DFT results

At the DFT-r2SCAN level, Pt4AgTi4Cu (#25) (remark: doubtful: the cell and its end members may not have kept one structure) shows an excess enthalpy over a mechanical mixture of Pmmm Pt4AgCu5 and Pmmm Pt4AgTi5 of -41.53 meV/atom.